monoclinic KInSiGeO6 [C2] was studied in PBEsol, where its mean electronic relative permittivity equals 3.360 and its long-wavelength refractive index (mean over directions) equals 1.833.

Within PET-MAD-S 1.6 (machine-learned potential), GaAl2As3 [Cmc21] is found to have an elastic Debye temperature of 358.3 K.

Within SevenNet-l3i5+D3(BJ) (machine-learned potential), CdGa2GeO6 [P-3m1] is found to have a shear modulus (Hill average) of 36.17 GPa, a Young's modulus (Hill average) of 94.61 GPa, an elastic constant C11 of 209.1 GPa, an elastic constant C12 of 112.7 GPa, an elastic constant C13 of 41.78 GPa and an elastic constant C33 of 72.26 GPa.

Within PET-OMat-S (machine-learned potential), tetragonal MoMn2Pt [P4/mmm] (lattice fixed to that of CrMn2Pt) is found to have a lowest optical phonon at the zone centre (negative if imaginary) of 103.8 cm⁻¹.

Within PET-MAD-S 1.6+D3(BJ) (machine-learned potential), Fr2Li3I2Br3 [C2/m] is found to have a volume of 34.3 Å³/atom.

Within PET-OMat-S (machine-learned potential), trigonal In4Al2PSb5 [P3m1] (remark: without LO-TO splitting) is found to have a top optical phonon of 309 cm-1.

V2Pd8NiRu [C2/m] (+0.8% uniaxial strain along [010]) was studied in r²SCAN, where its lowest optical phonon at the zone centre (negative if imaginary) equals -93.73 cm⁻¹.

orthorhombic Ir2AgZn3 [Cmmm] was studied in HISS, where its density of states within about 0.2 eV of the Fermi level equals 0.126 states/eV per atom.

B2 TiRu [Pm-3m] ([001]–[110] shear strain: +4.5%) was studied in PET-OMAD-S (machine-learned potential), where its lowest optical phonon at the zone centre (negative if imaginary) equals 206.1 cm⁻¹.

Within HISS, Ba2ZnCuP2 [P-6m2] is found to have a net moment of 0.12 μB/atom.

tetragonal MoAl4 [I4/m] was studied in SevenNet-0 (machine-learned potential) (remark: doubtful: it relaxed to a cell whose proportions differ from the given one's by over 8%), where its energy of formation equals -0.33 eV/atom.

Within PBEsol, hexagonal Ta2Hf2MoP5 [P-6m2] is found to have an energy of formation of -1.00 eV/atom.

rhombohedral Be2Zn3S2Se3 [R3m] was studied in PBEsol, where its hole mass (harmonic mean over directions) equals 0.347 m_e.

Within GW (G₀W₀@HSE06), tetragonal KRbS [P42/mmc] is found to have a calculated band gap of 3.94 eV.

Within HSE06, orthorhombic barium orthogermanate [Fddd] is found to have a calculated band gap of 5.29 eV.

trigonal WMo2Se2Te4 [P3m1] (-1% equibiaxial strain in (0001)) was studied in LDA, where its volume equals 22.8 Å³/atom.